Calculations on α-strontium cyanamide with AFQMC on cohesion (against r2SCAN) yield a correction by AFQMC to the cohesive energy of -0.09 eV per atom.
With vdW-DF-cx, we obtain for SbSe2 (C2/m) a net moment of 0.00 μB/atom.